DFT results

Q: What does r2SCAN give for a Zn atom (bonded to 4 O at 1.91 to 2.04 Å) in amorphous InGaZnO4 generated with a cooling rate of 3 K/ps (quenched, defect-free, sample ID 2) (remark: such values missed their lab check; a learned potential made the glass)?
A: The ⁶⁷Zn C_Q is 18.5 MHz and the electric field gradient asymmetry parameter is 0.36.